DFT results

Q: What does PBEsol give for Cu3Au-type Cu3Pt?
A: The volume per atom is 12.3 A^3/atom.